Be2Y2SiO7 (space group P-421m), neutral Be-on-Si antisite, 48-atom cell, from the pure elements by r2SCAN+D3(BJ) → formation energy 6.96 eV
orthorhombic IrCo6Ni5 (space group Cmmm), neutral cobalt vacancy (next to 4 Co, 1 Ir and 7 Ni), 36-atom cell, from the pure elements by GGA-PBEsol → formation energy 1.73 eV
CoAsO4 (space group Pnc2), neutral O vacancy (next to 1 As and 2 Co), 48-atom cell, from the pure elements by GGA-PBEsol → formation energy 3.13 eV
rhombohedral BaTl2Cr2O8 (space group R-3m), neutral thallium on the chromium site, 26-atom cell, from the pure elements by GGA-PBEsol (remark: doubtful: the cell isn't fully relaxed) → formation energy 10.83 eV
orthorhombic K3AuSn4 (space group Pmmn), neutral tin vacancy (site 2 of 2), 32-atom cell, from the pure elements by GGA-PBEsol → formation energy 1.55 eV
WMo2VTe8 (space group P3m1), neutral Te vacancy (site 2 of 8), 36-atom cell, from the pure elements by BEEF-vdW (remark: doubtful: it includes the strain energy of another functional's geometry) → formation energy 1.90 eV
SrPdRhGe2 (space group I-4m2), neutral Ge-on-Pd antisite, 25-atom cell, from the pure elements by DFT-LDA (remark: doubtful: it includes the strain energy of another functional's geometry) → formation energy 1.22 eV
orthorhombic FeCo5Ni12 (space group Cmmm), neutral cobalt vacancy (site 3 of 3), 36-atom cell, from the pure elements by MACE-MPA-0 (machine-learned potential) → formation energy 1.54 eV